According to PET-MAD-S 1.6 (machine-learned potential), the (10-10) surface of La3Rh2AgIn3 (P-62m) (d_slab = 13.1 Å) has a γ_surf of 1.08 J/m^2.
According to HSE06, the (110) surface of BaCaZnIn (F-43m) (d_slab = 13.9 Å) has a calculated energy gap of 0.00 eV.
At the HSE06 level, a neutral platinum-on-copper antisite (Pt_{Cu}) in PtPd4Cu4 (I4/mmm) (27-atom cell, μi = μi(pure element)) (remark: doubtful: it includes the strain energy of another functional's geometry) shows a formation enthalpy of 0.25 eV.
At the LDA level, the (110) surface of pyrite-type lead dioxide (Pa-3) (d_slab = 7.6 Å) shows an ionisation energy of 7.29 eV.
According to r2SCAN, TaNb3Ru (Cm) has a volume of 17.0 Å3/atom.
At the HSEsol level, a film with its surfaces parallel to the (110) planes of Ti3W2Zn (around 9 angstroms thick, outermost titanium swapped out for hafnium) shows an E_vac − EF of 4.61 eV.
According to HSE06, a neutral copper-on-silver antisite (Cu_{Ag}) (site 1 of 4) in Ag7Cu (P-1) (supercell of 24 atoms, under copper-rich conditions) (remark: doubtful: it includes the strain energy of another functional's geometry) has a formation enthalpy of 0.20 eV.
At the HISS level, the (110) surface of ZrNH (F-43m) (d_slab = 5.3 Å) shows a calculated Eg^dir of 2.444 eV.
According to PBEsol, a film with its surfaces parallel to the (110) planes of Zr4NS (film thickness ca. 8 Å, Miller indices {100} in the underlying tetragonal lattice, O substitution at the outermost S positions) has an average DOS within approximately ±0.2 eV of the Fermi level of 0.889 states/eV per atom.
According to r2SCAN, Sc2RhZn (Fm-3m) has an enthalpy of formation of -0.72 eV per atom.
At the HISS level, titanium at the niobium position (Ti_{Nb}) in Ta2NbWC3 (R3m) (1 out of 4) shows an average DOS within approximately ±0.4 eV of the Fermi level of 0.272 states/eV per atom.
According to BEEF-vdW, tungsten at the hafnium position (W_{Hf}) in Hf4ZrN4 (I4/m) (1 out of 16) has an average DOS within approximately ±0.4 eV of the Fermi level of 0.393 states/eV per atom.